## MnPtGe in P-6m2
DFT-r2SCAN results
reflectance (450 nm): 50 %
reflectance (550 nm): 52 %
reflectance (633 nm): 50 %
reflectance (650 nm): 50 %

## monoclinic La$_{4}$Mg$_{7}$Ge$_{6}$ in C2/m, No. 12
DFT-r2SCAN results
reflectance (450 nm): 50 %
reflectance (550 nm): 49 %
reflectance (633 nm): 50 %
reflectance (650 nm): 50 %

## LaSnO in P4/nmm
DFT-r2SCAN results
reflectance (450 nm): 54 %
reflectance (550 nm): 44 %
reflectance (633 nm): 50 %
reflectance (650 nm): 52 %

## hexagonal Sc$_{3}$RuGa$_{3}$Ge$_{2}$ in P-62m, No. 189
DFT-r2SCAN results
reflectance (450 nm): 54 %
reflectance (550 nm): 48 %
reflectance (633 nm): 49 %
reflectance (650 nm): 50 %

## tetragonal Ti$_{3}$FeNi$_{2}$ in P4/mmm, No. 123
DFT-r2SCAN results
reflectance (450 nm): 50 %
reflectance (550 nm): 48 %
reflectance (633 nm): 46 %
reflectance (650 nm): 46 %

## orthorhombic Ti$_{6}$IrN$_{4}$ in Cmcm, No. 63
DFT-r2SCAN results
reflectance (450 nm): 51 %
reflectance (550 nm): 54 %
reflectance (633 nm): 54 %
reflectance (650 nm): 55 %

## tetragonal TiV$_{5}$Mn$_{4}$ in P4/mmm, No. 123
DFT-r2SCAN results
reflectance (450 nm): 50 %
reflectance (550 nm): 48 %
reflectance (633 nm): 48 %
reflectance (650 nm): 49 %

## orthorhombic Sc$_{2}$Mg in Cmcm, No. 63
DFT-r2SCAN results
reflectance (450 nm): 56 %
reflectance (550 nm): 59 %
reflectance (633 nm): 60 %
reflectance (650 nm): 60 %